Computed values

Task: estimate the r2SCAN+rVV10 result for a free-standing HfO2 slab (parent phase: polar orthorhombic Pca21, orientation: (111), cation layers: 6) (polar axis c, with 1 × (OH⁻ added on the positive face and H⁺ added on the negative face), doped with 1 Ti for Hf per 45 Å² cell, dopants in the outermost cation layer at the polarization's positive face) (remark: not checked against measurements).
Answer: average ECN of Ti 4.5, average length of the bonds formed by titanium 1.932 Å, average Bader charge of Ti 2.27 e and average change in bond vectors far from the dopants 0.00 Å

Task: estimate the r2SCAN+rVV10 result for a free-standing (010) film of 6 cation layers cut from polar orthorhombic (Pca21) ZrO2 (polar axis c, 2×1 cell, bare, doped with 1 Ti for Zr per 54 Å² cell, dopants in the second cation layer) (remark: not checked against measurements).
Answer: average ECN of Ti 5.7, average length of the bonds formed by titanium 1.953 Å, average Bader charge of Ti 2.33 e and average change in bond vectors far from the dopants 0.02 Å